Computed values

[HSE06+SOC] Sr5(PO4)3F (space group P63/m), electrons: (S²σ/τ)_max at T = 300 K = 2.9 ×10¹⁰ W/(m K² s), (S²σ/τ)_max at T = 600 K = 7.8 ×10¹⁰ W/(m K² s), (S²σ/τ)_max at T = 900 K = 14 ×10¹⁰ W/(m K² s)
[DFT (r2SCAN)] NdNiGa (space group Pnma): ω_p = 2.7 eV, RMS Fermi speed = 0.31 ×10⁶ m/s, logarithmic moment ω_ln of the Eliashberg function = 11 meV, coupling-weighted RMS phonon energy = 14 meV, EPC constant λ × second moment of the phonon energy ⟨ω²⟩ = 97 meV², phonon energy at 50% of the integrated e-ph coupling strength λ = 12 meV